DFT results

When the gas-phase reaction GaH2I → GaHI + H is calculated with a collision-limit estimate on ωB97M-V//PBE0-D3(BJ) (remark: not checked against measurements), the upper limit of log10 k∞ (k∞ in s⁻¹) at 200 °C is -18.5, the upper limit of log10 k∞ (k∞ in s⁻¹) at 300 °C is -12.3 and the upper limit of log10 k∞ (k∞ in s⁻¹) at 400 °C is -7.9.
When the gas-phase reaction MgCl(NEt2) → MgCl + NEt2 is calculated with a collision-limit estimate on r2SCAN-D4//PBE0-D3(BJ) (remark: not checked against measurements), the upper limit of log10 k∞ (k∞ in s⁻¹) at 200 °C is -11.2, the upper limit of log10 k∞ (k∞ in s⁻¹) at 300 °C is -6.1 and the upper limit of log10 k∞ (k∞ in s⁻¹) at 400 °C is -2.5.
We ran a collision-limit estimate on CCSD(T)//PBE0-D3(BJ) on the gas-phase reaction YCp2(iBu) → YCp2 + iBu (remark: not checked against measurements; the program warned about an electronic state) and found that its upper limit of log10 k∞ (k∞ in s⁻¹) at 200 °C is -11.0, its upper limit of log10 k∞ (k∞ in s⁻¹) at 300 °C is -5.4 and its upper limit of log10 k∞ (k∞ in s⁻¹) at 400 °C is -1.5.
When the gas-phase reaction InMe3(NCMe) → InMe3 + MeCN (NCMe: acetonitrile) is calculated with a collision-limit estimate on ωB97M(2)//PBE0-D3(BJ) (remark: not checked against measurements), the upper limit of log10 k∞ (k∞ in s⁻¹) at 200 °C is 12.0 and the upper limit of log10 k∞ (k∞ in s⁻¹) at 300 °C is 12.9.
We ran a collision-limit estimate on ωB97M-V//PBE0-D3(BJ) on the gas-phase reaction GeCl3(OEt) → GeCl2(OEt) + Cl (remark: not checked against measurements) and found that its upper limit of log10 k∞ (k∞ in s⁻¹) at 200 °C is -24.2, its upper limit of log10 k∞ (k∞ in s⁻¹) at 300 °C is -16.9 and its upper limit of log10 k∞ (k∞ in s⁻¹) at 400 °C is -11.8.
When the gas-phase reaction Si(NH2)(NMe2)3 → Si(NH2)(NMe2)2 + NMe2 is calculated with a collision-limit estimate on ωB97M-V//PBE0-D3(BJ) (remark: not checked against measurements), the upper limit of log10 k∞ (k∞ in s⁻¹) at 200 °C is -25.4, the upper limit of log10 k∞ (k∞ in s⁻¹) at 300 °C is -17.3 and the upper limit of log10 k∞ (k∞ in s⁻¹) at 400 °C is -11.6.
We ran a collision-limit estimate on PBE0-D3(BJ) on the gas-phase reaction Ge(NMe2)(OH)3 → Ge(NMe2)(OH)2 + OH (remark: not checked against measurements) and found that its upper limit of log10 k∞ (k∞ in s⁻¹) at 200 °C is -27.1, its upper limit of log10 k∞ (k∞ in s⁻¹) at 300 °C is -19.2 and its upper limit of log10 k∞ (k∞ in s⁻¹) at 400 °C is -13.7.
When the gas-phase reaction MoCl5(py) → MoCl5 + pyridine (py: pyridine) is calculated with a collision-limit estimate on CCSD(T)//PBE0-D3(BJ) (remark: not checked against measurements), the upper limit of log10 k∞ (k∞ in s⁻¹) at 200 °C is 6.2, the upper limit of log10 k∞ (k∞ in s⁻¹) at 300 °C is 8.4 and the upper limit of log10 k∞ (k∞ in s⁻¹) at 400 °C is 9.9.
When the gas-phase reaction In(NMe2)2 → In(NMe2) + NMe2 is calculated with a collision-limit estimate on ωB97M(2)//PBE0-D3(BJ) (remark: not checked against measurements), the upper limit of log10 k∞ (k∞ in s⁻¹) at 200 °C is 11.5 and the upper limit of log10 k∞ (k∞ in s⁻¹) at 300 °C is 12.8.
We ran a collision-limit estimate on ωB97M-V//PBE0-D3(BJ) on the gas-phase reaction Hf(OMe)4(NH3) → Hf(OMe)4 + NH3 (remark: not checked against measurements) and found that its upper limit of log10 k∞ (k∞ in s⁻¹) at 200 °C is 9.9, its upper limit of log10 k∞ (k∞ in s⁻¹) at 300 °C is 10.9 and its upper limit of log10 k∞ (k∞ in s⁻¹) at 400 °C is 11.7.
When the gas-phase reaction Ca(OAc)2 → Ca(OAc) + OAc is calculated with a collision-limit estimate on ωB97M(2)//PBE0-D3(BJ) (remark: not checked against measurements), the upper limit of log10 k∞ (k∞ in s⁻¹) at 200 °C is -40.5, the upper limit of log10 k∞ (k∞ in s⁻¹) at 300 °C is -30.0 and the upper limit of log10 k∞ (k∞ in s⁻¹) at 400 °C is -22.7.
We ran a collision-limit estimate on ωB97M-V//PBE0-D3(BJ) on the gas-phase reaction BH3(AsH3) → BH3 + AsH3 (remark: not checked against measurements) and found that its upper limit of log10 k∞ (k∞ in s⁻¹) at 200 °C is 10.2, its upper limit of log10 k∞ (k∞ in s⁻¹) at 300 °C is 11.3 and its upper limit of log10 k∞ (k∞ in s⁻¹) at 400 °C is 12.1.